crystal	space group	method	formation energy per atom [eV atom⁻¹]
Sr-Mg compound Sr4Mg3	#139	LDA	-0.03